Simulation summary

Ti [P63/mmc, No. 194], slip by 1/3[1-100] on (0001), 3% out-of-plane compression, with work against the resulting constant stress counted in the energy | r²SCAN | slip vector length: 1.695 Å
BAs [F-43m], slip by 1/6[11-2] on (111), in the glide set, with 10×10²⁰ free electrons per cm³ | r²SCAN | slip vector length: 1.953 Å
GaN [P63mc, No. 186], slip by 1/3[-12-10] on (10-10), glide-plane interlayer distance 1.83 Å, biaxially compressed by 2% parallel to the slip plane | r²SCAN | slip vector length: 3.120 Å
AlSb [F-43m, No. 216], slip by 1/6[11-2] on (111), glide set, ε⊥ = −3% (tension positive), work against the corresponding fixed normal stress included | r²SCAN | slip vector length: 2.522 Å